crystal	system	theory	Pd charge in Knizia's intrinsic atomic orbital scheme [e]	mean IAO partial charge on the OH ligands [e]	mean IAO partial charge on the H₂O ligands [e]	IAO partial charge of the most positively charged hydrogen atom [e]
[Pd(OH)4(H2O)2](aq)	octahedral structure, 2S + 1 = 1	ωB97M-V/SMD//B3LYP-D4 with no outer waters	1.65	-0.50	0.17	0.445